Calculated properties

Compound, Symmetry, Case, Method, Remark, Result
elementary step Al(N(CH3)2)3* + Ta(CH3)3Cl2* → Al(N(CH3)2)3Cl* + Ta(CH3)3Cl* over Al3Ta(110) with Al termination, -, -, harmonic transition-state theory on rev-vdW-DF2, "this method missed its lab check on barriers; an adsorbed state has a lower form, perhaps behind a barrier", "log10 of the forward rate constant in s⁻¹ at 200 °C, per site at unit coverages 4.9; log10 of the forward rate constant in s⁻¹ at 300 °C, per site at unit coverages 5.8; log10 of the forward rate constant in s⁻¹ at 400 °C, per site at unit coverages 6.4"
4H-SiC, P63mc, "S on C's site, 4H polytype, hexagonal (h) C site, charge +2, no free-carrier scattering, 1e20 defects/cm³, averaged over directions", PBEsol (partly with r²SCAN force constants) + T-matrix and Boltzmann transport, the same calculation in r2SCAN missed its lab check on dopants that give free carriers; the defect's scattering is probably a little low, lattice thermal conductivity κ_L at 200 K 506 W/(m K); lattice thermal conductivity κ_L at 400 K 187 W/(m K); lattice thermal conductivity κ_L at 600 K 119 W/(m K)
amorphous In-Ga-Zn oxide (In:Ga:Zn = 2:2:1), -, "O atom (bonded to 2 In and 1 Ga at 1.81 to 2.20 Å), defect-free, quenched sample 8", LAK on r²SCAN geometries, such values missed their lab check; a learned potential made the glass, ¹⁷O QCC (C_Q) 6.05 MHz
gaseous Pt(OH)2, -, name: dihydroxoplatinum, CCSD(T)//ωB97X-D3(BJ), not checked against measurements; a ground state's spin is unsure, IE_v 9.72 eV; adiabatic ionisation potential (AIP) 9.53 eV; EA_v 2.35 eV; EA_adiab 2.62 eV
alpha-dibismuth tritelluride, -, B_i center, HSE, -, nearest-neighbor B-Te distance (charge state +3) 2.27 angstrom; nearest-neighbor B-Te distance (charge state +1) 2.29 angstrom
Co at the (10-11)[1-210] symmetric tilt grain boundary in hcp Ru, -, "most stable site, one solute atom per 0.66 nm²", r²SCAN, -, smallest Co-Ru spacing around the Co solute 2.49 angstrom; q_Bader of the Co solute 0.15 e; local magnetic moment of the Co solute from Hirshfeld analysis 1.49 Bohr magnetons; Co solute Voronoi volume 12.7 Å³
non-crystalline In–Ga–Zn oxide with [In]:[Ga]:[Zn] = 1:3:2, -, "Zn atom (bonded to 5 O; 3.53 Å from the defect) at an O vacancy (charge 0; the missing O was bonded to 2 Ga and 1 Zn; nearest metals Ga at 1.5 Å, Ga at 1.8 Å, Zn at 2.7 Å, Ga at 3.4 Å and Zn at 3.5 Å)", HSE06 on r²SCAN geometries, such values missed their lab check; a learned potential made the glass, ⁶⁷Zn C_Q -9.2 MHz
polar AbA BcB configuration of parallel bilayer MoS2, -, "at -1% biaxial strain, sites lettered from the bottom, anions in capitals", HSE06-D3(BJ) on r²SCAN+rVV10 geometries, not checked against measurements, electrostatic potential offset between vacuum plateaus (top minus bottom) -47.0 mV
"Σ5 (210) symmetric tilt grain boundary about the [001] axis in L12 Al3Sc, with Mn substituting for Sc", -, 0.89 solute atoms per nm², PBEsol + Landauer transport, the same calculation in r2SCAN missed its lab check on pure metals' clean boundaries; what a magnetic solute adds depends strongly on the functional; may not be converged, change in specific resistance relative to the clean grain boundary 0.17 fΩ m²; RA 1.65 fΩ m²; electron reflection coefficient R (mean) 48.9 %; areal Landauer conductance 0.2958 ×10¹⁵ S/m²
non-crystalline In–Ga–Zn oxide with [In]:[Ga]:[Zn] = 3:1:2, -, "O atom (bonded to 2 In and 1 Ga; 3.30 Å from the defect) at interstitial H (charge -1; as H on metal; nearest metals In at 1.7 Å, Ga at 1.9 Å, Zn at 2.9 Å, Ga at 3.0 Å and Ga at 3.2 Å)", HSE06 on r²SCAN geometries, such values missed their lab check; a learned potential made the glass; usually not the lowest form at this charge, ¹⁷O QCC (C_Q) 5.93 MHz
"atomic O adsorbed on hydroxylated monoclinic HfO2(001), with 7.6 bridging OH per nm²", -, coverage 0.95 per nm², r²SCAN+rVV10, -, "shortest O-Hf bond length between adsorbate and surface 2.07 angstrom; min d(O–O) (adsorbate–substrate) 1.49 angstrom; minimum H-bond length, surface O-H···O (H···acceptor distance) 1.78 angstrom"
gas-phase reaction W(OiPr)6 → WH(OiPr)5 + Me2CO, -, -, ωB97M-V//PBE0-D3(BJ), not checked against measurements, "reaction enthalpy at 298 K 160.7 kJ/mol; free energy change ΔG for the reaction at 298 K, 1 bar 95 kJ/mol; free energy change ΔG for the reaction at 500 K, 1 bar 51 kJ/mol; free energy change ΔG for the reaction at 700 K, 1 bar 7 kJ/mol"
"adsorbed NH2 on alpha-cristobalite SiO2(101), 4.9 single SiOH/nm²", -, "coverage 0.61 per nm², intact", RPBE-D3//r²SCAN+rVV10, the same calculation in r2SCAN+rVV10 missed its lab check, "energy of adsorption, negative when adsorption is favorable -0.52 eV"
"antipolar orthorhombic (Pbca) ZrO2 doped with 3.12 cat.% Ba, charge-compensated by oxygen vacancies on 1.56% of the O sites", -, "clamped to the polar phase's (001) plane at -3% biaxial strain, in its own lowest orientation, one quasi-random Zr31BaO63 cell", HSE06 on r²SCAN+rVV10 geometries, not checked against measurements, "highest occupied energy level vs. that of the ferroelectric Pca2_1 film, aligned on the anions -0.23 eV; ΔE_CBM vs polar Pca21 film (anion alignment) -0.19 eV"
"the aqueous conversion of [Zn(C4H5NO4)(H2O)3] (octahedral, singlet, ligand bound by 1 amine N and 2 carboxyl O) to [Zn(C4H5NO4)(H2O)2] (trigonal bipyramidal, singlet, ligand bound by 1 amine N and 2 carboxyl O)", -, "balanced by liquid water; ligand, in any protonation state: iminodiacetate", LC-ωPBE-D3(BJ)/SMD//B3LYP-D4 with no outer waters, not checked against measurements, ΔG° at 25 °C -7.5 kJ/mol
"fluorinated α-Al2O3(0001), with 5.1 terminal F and 5.1 bridging F per nm²", -, -, r²SCAN on r²SCAN+rVV10 geometries, -, surface-normal component of the clamped-ion dielectric tensor at the center of a thin slab 3.0